{"compound": "rhombohedral Ba₂BiTaO₆", "method": "DFT-r2SCAN", "electronic part of the relative permittivity (εel)": 5.13, "lattice contribution to the static dielectric constant": 111, "refractive index": 2.27, "n_max − n_min": 0.021, "reflectance R (hν < Eg)": 0.150, "electronic polarisability [Å³ per formula unit]": 21.8}
{"compound": "Sr₂TaMoO₆", "space_group": "#225", "method": "DFT-HSE06", "electronic part of the relative permittivity (εel)": 5.29, "refractive index": 2.30, "n_max − n_min": 0.000, "reflectance R (hν < Eg)": 0.155, "electronic polarisability [Å³ per formula unit]": 18.7}
{"compound": "Sr₆Mg₇H₂₆", "space_group": "#12", "method": "DFT-HSE06", "electronic part of the relative permittivity (εel)": 3.95, "refractive index": 1.99, "n_max − n_min": 0.021, "reflectance R (hν < Eg)": 0.109, "electronic polarisability [Å³ per formula unit]": 54.5}
{"compound": "BaPr2Ti3O10", "space_group": "Cmcm", "method": "DFT-r2SCAN", "electronic part of the relative permittivity (εel)": 4.96, "refractive index": 2.23, "n_max − n_min": 0.107, "reflectance R (hν < Eg)": 0.145, "electronic polarisability [Å³ per formula unit]": 28.7, "max. polar LO freq. [cm-1]": 879}
{"compound": "dehydrated K-natrolite (K₂Al₂Si₃O₁₀)", "method": "DFT-HSE06", "electronic part of the relative permittivity (εel)": 2.25, "refractive index": 1.50, "n_max − n_min": 0.015, "reflectance R (hν < Eg)": 0.040, "electronic polarisability [Å³ per formula unit]": 17.5}
{"compound": "KZnBe3F9", "space_group": "P-6c2", "method": "DFT-HSE06", "electronic part of the relative permittivity (εel)": 1.82, "refractive index": 1.35, "n_max − n_min": 0.005, "reflectance R (hν < Eg)": 0.022, "electronic polarisability [Å³ per formula unit]": 9.24}
{"compound": "α-Zn₂V₂O₇", "method": "DFT-r2SCAN", "electronic part of the relative permittivity (εel)": 4.15, "lattice contribution to the static dielectric constant": 5.29, "refractive index": 2.04, "n_max − n_min": 0.058, "reflectance R (hν < Eg)": 0.117, "electronic polarisability [Å³ per formula unit]": 17.7}
{"compound": "Ba₂CuF₇", "space_group": "#15", "method": "DFT-r2SCAN", "electronic part of the relative permittivity (εel)": 2.79, "lattice contribution to the static dielectric constant": 8.97, "refractive index": 1.67, "n_max − n_min": 0.230, "reflectance R (hν < Eg)": 0.063, "electronic polarisability [Å³ per formula unit]": 14.1}